First-principles data

With r²SCAN, we obtain for Ti4BC2 (Cmcm) an ε2^inter(3 eV) of 14 and an ε2^inter(5 eV) of 11.
With r²SCAN, we obtain for HfZrSb (P4/nmm) an ε2^inter(0.5 eV) of 52, an ε2^inter(0.75 eV) of 29, an ε2^inter(1 eV) of 27, an ε2^inter(1.25 eV) of 23, an ε2^inter(1.5 eV) of 17 and an ε2^inter(2 eV) of 20.
Calculations on Sc3Mg4Pd4 (Immm) with r²SCAN yield an ε2^inter(0.5 eV) of 108, an ε2^inter(0.75 eV) of 67, an ε2^inter(1 eV) of 43, an ε2^inter(1.25 eV) of 29, an ε2^inter(1.5 eV) of 17 and an ε2^inter(2 eV) of 9.8.
Calculations on CaAg2Sn2 (C2/m) with r²SCAN yield an ε2^inter(0.5 eV) of 26, an ε2^inter(0.75 eV) of 22, an ε2^inter(1 eV) of 19, an ε2^inter(1.25 eV) of 11, an ε2^inter(1.5 eV) of 10 and an ε2^inter(2 eV) of 12.
With r²SCAN, we obtain for Au4Zn8Ga (Pmm2) an ε2^inter(3 eV) of 12 and an ε2^inter(5 eV) of 4.1.
With r²SCAN, we obtain for Sc3BiPO (P21/m) an ε2^inter(3 eV) of 10 and an ε2^inter(5 eV) of 7.2.
Calculations on Mg8In5Ga (I-4) with r²SCAN yield an ε2^inter(3 eV) of 6.1 and an ε2^inter(5 eV) of 1.3.
Calculations on LaRh2Si2 (P4/nmm) with r²SCAN yield an ε2^inter(3 eV) of 11 and an ε2^inter(5 eV) of 8.9.
With r²SCAN, we obtain for In8Sb (I4/mmm) an ε2^inter(3 eV) of 7.6 and an ε2^inter(5 eV) of 1.4.
With r²SCAN, we obtain for YCu6Ga4 (P-6m2) an ε2^inter(3 eV) of 10 and an ε2^inter(5 eV) of 7.3.
With r²SCAN, we obtain for Ba4AgAu (P4/mmm) an ε2^inter(0.5 eV) of 43, an ε2^inter(0.75 eV) of 24, an ε2^inter(1 eV) of 23, an ε2^inter(1.25 eV) of 20, an ε2^inter(1.5 eV) of 13 and an ε2^inter(2 eV) of 3.9.
With r²SCAN, we obtain for Pd4Pt5Sn4 (I4/m) an ε2^inter(0.5 eV) of 60, an ε2^inter(0.75 eV) of 44, an ε2^inter(1 eV) of 38, an ε2^inter(1.25 eV) of 33, an ε2^inter(1.5 eV) of 29 and an ε2^inter(2 eV) of 18.
With r²SCAN, we obtain for MnAu3Zn2 (P4/mmm) an ε2^inter(0.5 eV) of 86, an ε2^inter(0.75 eV) of 60, an ε2^inter(1 eV) of 27, an ε2^inter(1.25 eV) of 14, an ε2^inter(1.5 eV) of 8.8 and an ε2^inter(2 eV) of 9.0.
Calculations on Sr3NiGa10 (Pmmm) with r²SCAN yield an ε2^inter(0.5 eV) of 55, an ε2^inter(0.75 eV) of 35, an ε2^inter(1 eV) of 27, an ε2^inter(1.25 eV) of 22, an ε2^inter(1.5 eV) of 20 and an ε2^inter(2 eV) of 20.
With r²SCAN, we obtain for SrPt3Au9 (C2/m) an ε2^inter(3 eV) of 12 and an ε2^inter(5 eV) of 5.5.
Calculations on Ca5RhPd2 (Pbam) with r²SCAN yield an ε2^inter(3 eV) of 7.0 and an ε2^inter(5 eV) of 3.3.